Simulation summary

HSE06 hybrid DFT predicts that Ta on In's site in zinc-blende InAs (F-43m) has a distance from the Ta atom to its nearest neighbour, As (charge +2) of 2.49 Å and a displacement of the Ta atom from the lattice site (charge +2) of 0.06 Å.